{"compound": "an O vacancy holding one H in amorphous In-Ga-Zn oxide (In:Ga:Zn = 5:1:3)", "system": "mean over sites", "method": "HISS", "remark": "a learned potential made the glass; not checked against measurements", "ΔE per H for filling the vacancy from H2(g), q = 0 (empty) → +1 (filled), E_F = E_CBM (negative = favorable) [eV]": -0.45, "ΔE per H for filling the vacancy from H2(g), q = +2 (empty) → +1 (filled), E_F = E_CBM (negative = favorable) [eV]": -0.59}
{"compound": "SiH3NMe2 adsorbate on the bare Cu(100) surface", "system": "molecularly adsorbed at 0.99 per nm²", "method": "rev-vdW-DF2", "remark": "the same calculation in r2SCAN+rVV10 missed its lab check", "binding energy to the surface (negative if bound) [eV]": -1.01}
{"compound": "tetragonal (P4mm) BaTiO3(001) sandwiched between short-circuited Au(001) electrodes", "system": "17 cation planes thick, ending in TiO2, fcc Au strained to fit the film, abrupt single-domain model", "method": "r²SCAN+rVV10", "remark": "not checked against measurements; sensitive to the k-mesh; carriers spilled into the film in r2SCAN+rVV10, so barriers and fields reflect a pinned band edge, not the interface", "out-of-plane electric field in the film (negative when opposite to the polarization) [MV/cm]": -0.5}
{"compound": "charge-compensated Y/Ge co-doped polar orthorhombic ZrO2 (Pca2_1) with Y on 6.25% and Ge on 3.12% of cation sites and vacancies on 1.56% of O sites", "system": "all stresses relaxed to zero, one SQS model Zr29Y2GeO63, homogeneous (not domain-wall) switching with polar and spacer layers swapped", "method": "HSE06 on r²SCAN+rVV10 geometries", "remark": "not checked against measurements", "ferroelectric switching barrier [meV per formula unit]": 28.3}
{"compound": "reaction Al(dmap)(CH3)2* → Al(dmap)(CH3)* + CH3* on Al-terminated θ-CuAl2(001)", "system": "dmap: 1-dimethylamino-2-propoxide", "method": "r²SCAN+rVV10//rev-vdW-DF2", "remark": "the same calculation in rev-vdW-DF2 missed its lab check", "energy barrier for the surface reaction from the adsorbed initial state [eV]": 0.30, "transition-state energy relative to the gas-phase reactant [eV]": -1.49}
{"compound": "amorphous HfO2 with 6.7 OH per 100 Å² of surface", "system": "tetrakis(ethylmethylamido)hafnium adsorbed on a full inhibitor layer of acetylacetone (enol) (bound by Hacac + OH* → C5H7O2* + H2O; 3.3 per nm²), less one molecule per cell,, 1.19 nm² periodic slab model", "method": "transition-state theory on ωB97M-V//r²SCAN+rVV10", "remark": "not checked against measurements; crowded by its periodic images; one patch of a glass that a learned potential made; with estimated vibrations", "Arrhenius desorption activation energy of the intact molecule at 250 °C [eV]": 1.02, "lg(k_des/s⁻¹), molecular desorption, T = 150 °C": 8.3, "lg(k_des/s⁻¹), molecular desorption, T = 250 °C": 10.7, "lg(k_des/s⁻¹), molecular desorption, T = 350 °C": 12.2}
{"compound": "gas-phase ion-pair formation e⁻ + MoCl(OEt) → MoCl⁻ + OEt⁺ (rearranged) + e⁻", "method": "CCSD(T)//ωB97X-D3(BJ)", "remark": "not checked against measurements; a ground state's spin is unsure", "thermochemical reaction threshold ΔE(0 K) [eV]": 8.77}
{"compound": "(001)-(2×1) surface of Si0.5Ge0.5 strained to silicon (−2.0%), hydrogen-terminated away from the reaction site", "system": "reaction Si2H6(g) → SiH3* + SiH3* (dissociative adsorption; SiH3 goes to the Si atom and SiH3 to the Ge atom) at the two atoms of one dimer (bare Si and bare Ge), 2.36 nm² simulation cell", "method": "transition-state theory on rev-vdW-DF2//r²SCAN+rVV10", "remark": "r2SCAN+rVV10 missed its lab check on barriers; one random arrangement of the alloy", "log10 of the reaction rate per free site in s⁻¹ from the gas at 1 Torr and 400 °C": -0.5, "log10 of the reaction rate per free site in s⁻¹ from the gas at 1 Torr and 600 °C": 0.1, "log10 of the reaction rate per free site in s⁻¹ from the gas at 1 Torr and 800 °C": 0.5, "log10 of the reaction rate per free site in s⁻¹ from the gas at 1 Torr and 1000 °C": 0.8, "common logarithm of the rate constant in s⁻¹ for the adsorbed reactant to cross the barrier at 400 °C": 6.8, "common logarithm of the rate constant in s⁻¹ for the adsorbed reactant to cross the barrier at 600 °C": 8.1}